Simulation summary

KBa3AgHgBi2 in Pmm2, (201) surface by r2SCAN+rVV10 -> surface energy γ 0.54 J/m2
(100)-oriented bismuth oxide surface in Pbca, #61 by DFT (PBEsol) -> surface energy γ 0.19 J/m2
(11-23)-oriented Zr3N2 surface in R-3c, #167 by DFT (r2SCAN) -> surface energy γ 1.95 J/m2
(11-20)-oriented Cs5SiAs3 surface in P-62m, #189 by DFT (r2SCAN) -> surface energy γ 0.19 J/m2